cubic Y2O3 (space group Ia-3), V_O defect, charge -1, spin 1/2, about C1 symmetry, nucleus: Y with 5 O at 2.25 to 2.37 Å, with the most spin; PBEsol on HSE06 geometries (remark: hardly checked against measurements for such a metal; the orbital term is left out, and may be large; the isotropic part lacks core polarization); isotropic ⁸⁹Y hyperfine coupling a: -15.5 MHz; axial ⁸⁹Y hyperfine coupling b (A∥ = a + 2b): -3.66 MHz